Formula  System  Method  Electronic DOS in a window of about ±0.2 eV centered on the Fermi energy [states/eV per atom]
Mo₂WNb₃  thin (010)-oriented layer, ~8 Å thick ({100} of the parent tetragonal lattice), outermost Mo replaced by Re  HISS  0.754